Computed values

## RuIrNiAl3 [P4mm]
DFT-PBEsol results
bulk modulus K: 211 GPa